We ran r²SCAN+U+rVV10 on rhombohedral FeF3 (R-3, #148) and found that its energy of formation is -2.51 eV/atom. In experiments on FeF3 (trigonal, R-3c), the formation enthalpy is -1042 kJ/mol.